{"formula": "α-cristobalite SiO2(101) with 4.9 Q³ silanols/nm²", "case": "C atom (in C7H12HfN; bonded to 3 H and N; C-N 1.45 Å) of the adsorbed product of the step O-Hf(C5H5)(NMe2)2* + H2 → O-HfH(C5H5)(NMe2)* + HNMe2 (earlier: HfCp(NMe2)3 binds at O-H and loses NMe2 as HNMe2), adsorbed at a surface density of 0.61 × 10¹⁴ per cm²", "xc": "r²SCAN on r²SCAN+rVV10 geometries", "remark": "the product may have lower forms", "ground-state Bader charge of C [e]": 0.36, "Bader charge of C with the core hole (hole charge included) [e]": -0.76, "ΔN_Bader of the adsorbate (core-hole state minus ground state, overestimates charge transfer)": 0.09}